DFT results

With r2SCAN ΔSCF, we obtain for a Zn atom (neighbours O at 1.91, 2.06 and 2.18 Å; H at 1.66 Å; nearest metal Zn at 2.74 Å; 1.61 Å from the defect) at an O vacancy holding one H (charge +1; as H on metal; the missing O was bonded to 2 Ga and 2 Zn; nearest metals Zn at 1.6 Å, Zn at 2.2 Å, Ga at 2.3 Å, Ga at 2.6 Å and Ga at 3.5 Å) in amorphous InGaZnO4 cooled from the melt at 3 K/ps (remark: not checked against measurements; a learned potential made the glass; without the cell's charged background, about 0.2 eV higher per unit of positive charge) a core-electron binding energy shift ΔCEBE of Zn 2p from the Zn mean in the defect-free film of 0.61 eV.